Calculated properties

Compound  Space group  Theory  Result
TlNiO3 (thallium nickelate)  No. 62  r2SCAN+U  number of electrons in occupied 6s states per Tl atom 0.8; occupied Tl 6s band center relative to the Fermi level -5.64 eV; number of electrons in occupied 6p states per Tl atom 0.7; occupied Tl 6p band center relative to the Fermi level -3.64 eV; number of electrons in occupied 3d states per Ni atom 8.1; occupied Ni 3d band center relative to the Fermi level -3.64 eV
C22H24O16Sm2  P-1  r2SCAN+rVV10  number of electrons in occupied 2p states per O atom 4.8; O 2p-band center vs. VBM (occupied states) -3.19 eV
UO(P2O7)  No. 12  r2SCAN+rVV10  number of electrons in occupied 2p states per O atom 4.7; O 2p-band center vs. VBM (occupied states) -3.16 eV
Y2AlGe6  No. 12  r²SCAN  number of electrons in occupied 4d states per Y atom 2.1; occupied Y 4d band center relative to the Fermi level -3.02 eV; number of electrons in occupied 3p states per Al atom 2.0; occupied Al 3p band center relative to the Fermi level -5.35 eV; number of electrons in occupied 4s states per Ge atom 1.3; occupied Ge 4s band center relative to the Fermi level -9.05 eV